Calculated properties

PET-OMat-S (machine-learned potential) predicts that PdAuIn$_8$ (C222, orthorhombic) has a lowest Γ-point phonon frequency excluding acoustic modes (imaginary reported as negative) of 32.15 cm^-1.
DFT-LDA gives 1T-titanium(IV) selenide a lowest Γ-point phonon frequency excluding acoustic modes (imaginary reported as negative) of 144.2 cm^-1.
PET-OMAD-S (machine-learned potential) predicts that TiW6 (Fmmm) has a lowest Γ-point phonon frequency excluding acoustic modes (imaginary reported as negative) of 44.29 cm^-1.
r2SCAN+rVV10 gives Sr$_2$SiN$_2$Cl$_2$ (C2/m, monoclinic) a lowest Γ-point phonon frequency excluding acoustic modes (imaginary reported as negative) of 92.45 cm^-1.
DFT (PBEsol) predicts that wurtzite MgO (P63mc) (+1% biaxial strain in the (11-20) plane) has a lowest Γ-point phonon frequency excluding acoustic modes (imaginary reported as negative) of 184.4 cm^-1 and an ε$_∞$ (isotropic average) of 3.017. In experiments on unstrained MgO (Fm-3m), the electronic permittivity is 2.95 (table mostly at 300 K).
PET-MAD-S 1.6 (machine-learned potential) predicts that B$_4$PN$_3$ (P-43m, cubic) has a lowest Γ-point phonon frequency excluding acoustic modes (imaginary reported as negative) of 509.7 cm^-1.
DFT (PBEsol) gives TiHfCSi (R3m, rhombohedral) a lowest Γ-point phonon frequency excluding acoustic modes (imaginary reported as negative) of 166.5 cm^-1.
PET-MAD-S 1.6 (machine-learned potential) gives rutile SnO2 (P42/mnm) (-1.2% biaxial strain in the (110) plane) a lowest Γ-point phonon frequency excluding acoustic modes (imaginary reported as negative) of 90.34 cm^-1.